Simulation summary

Within r²SCAN+rVV10, Mo3ReS4Te4 [Pm] is found to have a calculated E_g of 0.0 eV.
MnP (100) [Pnma, No. 62] (10.3 Å thick) was studied in RPBE, where its magnetic moment per atom equals 0.9 μB/atom.